formula, space group, theory, result
Rb2PtI6, Fm-3m, r2SCAN+rVV10, magnetic moment per atom 0.00 Bohr magnetons per atom
NiTcO3, R32, r2SCAN+U fit to orders, mean-field Néel temperature T_N from energy mapping 898 K
BaCoN, P6_3/mmc, r²SCAN, magnetic moment per atom 0.00 Bohr magnetons per atom
Li2EuSiO4, I-42m, GGA-PBE, signed distance to the hull of all other phases (positive above) 5 meV per atom